Computed values

crystal	symmetry	theory	remark	ΔE_mix vs. P42/mnm SiO2 and P42/mnm WO2 [meV atom⁻¹]
W3SiO8	Immm	PET-OMAD-S (machine-learned potential)	doubtful: the cell and its end members may not have kept one structure	71.95